Simulation summary

intermetallic BaSr5Ag6 in Cmmm / r2SCAN / mean Bader charge on barium atoms: 1.09 e / mean Bader charge on strontium atoms: 1.29 e / mean Bader charge on silver atoms: -1.26 e